First-principles data

NiZnSrF6 in P-31c was studied in DFT-HSE06, where its maximum absolute site-projected moment within Ni spheres equals 1.76 μ_B.